| compound | symmetry | system | theory | remark | result |
|---|---|---|---|---|---|
| pair of neutral Mn and Tl atoms in vacuum | - | lowest-energy electronic solution found, vs. two non-interacting atoms | scalar-relativistic LDA | not checked against measurements | energy relative to the separated atoms at R = 0.7 Å 771.1 eV; energy relative to the separated atoms at R = 0.8 Å 451.7 eV; energy relative to the separated atoms at R = 0.9 Å 277.8 eV |
| bare monoclinic-phase HfO2 (001) substrate | - | surface O atom (bonded to 3 Hf; 2.5 Å below the adsorbate-free surface's top heavy atom) beside reacted H2O (split into OH (on Hf) and H (on O)), θ = 0.95 nm⁻² | PBEsol ΔSCF on r2SCAN+rVV10 geometries | its lab check passed, but had no case like this; the surface is metastable, as it has a lower form; other products may be lower | O 1s BE (vs. E_vac of the adsorbate-free surface, one-point calibration to experiment) 535.87 eV; ΔE_B(O 1s) relative to the substrate line -0.31 eV |
| the reaction SiCl3OH* → SiCl3* + OH* on Si-terminated Mo5Si3(110) | - | - | rev-vdW-DF2 | not checked against measurements | Δ_rE for separately adsorbed species -0.79 eV |
| Gd-substituted Ga0.75Sc0.25N in the zinc blende structure, with a Gd cation site fraction of 12.5% | - | 0 GPa, Ga30Sc12Gd6N48 quasirandom supercell, single configuration | DFT-r2SCAN | not checked against measurements | energy relative to the wurtzite phase 71.1 meV per formula unit |
| reaction Ru(MeCp)2(g) + CH3CH(CH3)OH(g) → Ru(s) + CH3C(CH3)O(g) + 4 CH3CCH(g) | - | - | ωB97M(2) with measured sublimation enthalpies | the same calculation in ωB97M-V missed its lab check | 298 K reaction enthalpy 7.24 eV |
| C | Fd-3m | interstitial As, charge +2, 1 unpaired electron | PBEsol (partly with r2SCAN force constants) + T-matrix | not checked against measurements; leaves out scattering by the defect's spin or reorientation; from a small supercell, whose images affect the defect strongly | phonon-scattering resonance frequency f_res 6.2 THz |
| wurtzite AlN with germanium substituted on 12.5% of cation sites and a compensating cation-vacancy concentration of 4.17% of cation sites | - | 0 GPa, Al40Ge6N48 quasirandom supercell, single configuration | DFT-r2SCAN | the same calculation in r2SCAN+rVV10 missed its lab check | piezoelectric coupling coefficient k_t^2 6.1 % |
| tetragonal Lu1 Pd2 Si2 | I4/mmm | - | TASK | not checked against measurements | a-axis ρ₀λ figure of merit in the constant-mean-free-path approximation 14.5 ×10⁻¹⁶ Ω m²; ρλ along the c axis at constant λ 7.54 ×10⁻¹⁶ Ω m²; ρλ averaged over directions at constant λ 11.1 ×10⁻¹⁶ Ω m² |